Simulation summary

the surface reaction RuH2_ads → RuH_ads + H_ads on single-crystal Ru(0001) was studied in harmonic transition-state theory on rev-vdW-DF2 (remark: this method missed its lab check on barriers), where its log10 of the forward rate constant in s⁻¹ (200 °C) equals 11.9, its log10 of the forward rate constant in s⁻¹ (300 °C) equals 12.1, its log10 of the forward rate constant in s⁻¹ (400 °C) equals 12.2 and its log10 of the backward rate constant in s⁻¹ (300 °C, per site at unit coverages) equals 11.1.
Within harmonic transition-state theory on rev-vdW-DF2, the elementary step *N(CH3)2 + *CH3OH → *HN(CH3)2 + *CH3O on the Mo(110) surface (remark: this method missed its lab check on barriers) is found to have a log10 of the forward rate constant in s⁻¹ (200 °C, per site at unit coverages) of 7.6, a log10 of the forward rate constant in s⁻¹ (300 °C, per site at unit coverages) of 8.4, a log10 of the forward rate constant in s⁻¹ (400 °C, per site at unit coverages) of 9.0 and a log10 of the backward rate constant in s⁻¹ (300 °C, per site at unit coverages) of 2.4.